Simulation summary

At the r²SCAN level, iron replacing molybdenum (Fe_Mo) in trigonal NbMoSe2Te2 in #156 (1 in 4) (remark: doubtful: it includes the strain energy of another functional's geometry) shows a substitution energy of 1.9 eV.
According to PBEsol+U, cubic YCu2Er in #225 has a density of states within about 0.2 eV of the Fermi level of 0.569 states/eV per atom, a mean Fermi velocity of 4.308 10⁵ m/s, a spin polarisation near the Fermi level of -4.67 % and a largest spin moment on one atom of 2.972 μB.
According to PBEsol, triclinic TiGeSi2N4O2 in #1 has a highest zone-centre vibration of the computed cell of 977.4 cm⁻¹ and an energy of mixing from GeSiN2O and TiSiN2O in the Cc structure of 9.891 meV/atom.
According to HSE06@PBE, a sheet of tetragonal BiOI in P4/nmm (3 layers) has a theoretical smallest direct gap of 2.673 eV. As measured, bulk BiOI (P4/nmm) has a smallest direct gap of 1.94 eV (298 K, optical absorption).
According to PBE, the (100) surface of PVO4 in I-4 (7.9 Å film) has an electron affinity of 6.3 eV.
According to PBE+D3, a 2D form of monoclinic Sn2ZnO3 in #11 (1 layer) (remark: doubtful: it includes the strain energy of another functional's geometry) has an energy of formation of -1.1 eV per atom.
According to optB88-vdW, a 2D form of trigonal Ti3SnS8 in #164 (2 layers) has a work function of 6.6 eV.
According to PBEsol, Hf substituting for Th in YTh3 in Pm-3m (1 in 24) has a density of states within about 0.4 eV of the Fermi level of 1.561 states/eV per atom.
According to PBE, LiCuHgI4 in P222 has a shear modulus (Hill average) of 6.47 GPa, a Young's modulus (Hill average) of 16.70 GPa, a highest zone-centre vibration of the computed cell of 284.6 cm⁻¹, an energy of mixing from Cu2HgI4 and Li2HgI4 in the P-42m structure of 1.890 meV/atom, a Poisson's ratio (Hill average) of 0.291 and a longitudinal speed of sound in a polycrystal of 2.089 km/s.
According to PBE, a (11-20) slab of trigonal FeCoNi in #156 (10.0 Å film) has a surface energy of 2.1 J/m².
According to HSE06, a (110) film of Mg2Si (about 11 Å thick) has a theoretical band gap of 0.7 eV.
At the PBE level, the (100) surface of MgAl2 in Cmcm (6.2 Å film) shows a work function of 4.1 eV.
According to PBEsol, a 2D form of InGaSe2 (under +2% of biaxial strain in its plane) (remark: doubtful) has an ionization potential of 5.9 eV.
According to RPBE, a (100) slab of monoclinic WMoSi4 in #12 (15.6 Å film) has a theoretical band gap of 0.0 eV.
At the PBEsol level, CsCl-type YRh shows a lattice constant a of 3.382 Å, a density of 8.237 g/cm³, a mean distance to the nearest neighbour of 2.929 Å and a shortest distance between two atoms of 2.929 Å. In experiments on YRh (Pm-3m), a = 3.41 Å (CsCl type, 298 K).
At the HSE06 level, trigonal Ga2AlAs3 in #156 shows a theoretical band gap of 1.6 eV.
At the PBE level, a (001) slab of wolframite-type zinc tungstate (7.5 Å film) shows an electron affinity of 4.8 eV.
At the PBE level, LuOCl in P4/nmm shows a volume of 19 Å³ per atom.
According to r²SCAN, tetragonal Cd5S3Se2 in #119 has a volume of 27 Å³ per atom.
At the PBE level, the (11-20) surface of Cd2SSe in R-3m (7.9 Å film) shows an ionization potential of 5.2 eV.
According to PBE, a neutral Mg interstitial in Mg2SSe in I-4m2 (32-atom cell) has a largest shift of a host atom of 0.200 Å.
According to r²SCAN, B3C6PN2 in P1 has an energy of formation of 0.0 eV per atom.
At the LDA level, a (110) slab of rock-salt titanium nitride in #225 (10.4 Å film) shows a work function of 3.5 eV. When TiN (Fm-3m) is measured, the work function is 4.6 eV.
According to PBEsol+D3(BJ)-ATM, ilmenite-type lithium niobate in #148 has an elastic constant C44 of 25.95 GPa, a Poisson's ratio (Hill average) of 0.300, a longitudinal speed of sound in a polycrystal of 5.815 km/s, a transverse speed of sound in a polycrystal of 3.107 km/s and an elastic Debye temperature of 468.3 K. Measurements on LiNbO3 (R3c) find a Poisson's ratio of 0.25, a longitudinal speed of sound of 6.57 km/s (acoustic velocity for backward Brillouin scattering), a transverse speed of sound of 3.57 km/s and a Debye temperature of 503 K.